Calculated properties

Crystal; Case; Theory; Remark; Change in the electron barrier on polarization switching (pointing away from the electrode minus toward it) [eV]
a shorted capacitor of polar (Pca21) HfO2 (001) between Cu(111) electrodes; 8 cation planes thick, fcc Cu strained to fit the film, abrupt single-domain model, polarization counted from cubic fluorite; PBEsol with a finer k-mesh on r²SCAN+rVV10 geometries; "the same calculation in r2SCAN+rVV10 missed its lab check; the electrode is strained by up to 5.3%; includes any change in the interface's bonding"; -0.57
MFM capacitor at 0 V (ferroelectric: Pca21 Hf₀.₅Zr₀.₅O₂ (111), both electrodes: Rh (111)); 6 cation planes thick, ordered alloy, fcc Rh strained to fit the film, abrupt single-domain model, polarization counted from cubic fluorite, with 1/2 O removed for each outermost cation at its top interface, at the bottom electrode; PBEsol with a finer k-mesh on r²SCAN+rVV10 geometries; "the same calculation in r2SCAN+rVV10 missed its lab check; includes any change in the interface's bonding"; -0.10
(001)-oriented polar orthorhombic Hf₀.₅Zr₀.₅O₂ (space group Pca2_1) between short-circuited (110)-oriented molybdenum electrodes; 8 cation planes thick, ordered alloy, bcc Mo strained to fit the film, abrupt single-domain model, polarization counted from cubic fluorite, with Zr in place of all the outermost cations at its top interface, at the top electrode; RPBE on r²SCAN+rVV10 geometries; "the same calculation in r2SCAN+rVV10 missed its lab check; includes any change in the interface's bonding"; -0.37
a shorted capacitor of wurtzite Al0.67Sc0.33N (0001) between Ti-ended TiN(111) electrodes; 8 cation planes thick, ordered alloy with zigzag chains of the rarer cation, rock-salt TiN strained to fit the film, abrupt single-domain model, with Nb in place of the metal of the electrode's first plane at its top interface, at the bottom electrode; PBEsol with a finer k-mesh on r²SCAN+rVV10 geometries; "the same calculation in r2SCAN+rVV10 missed its lab check; the electrode is strained by up to 5.6%; includes any change in the interface's bonding"; -0.98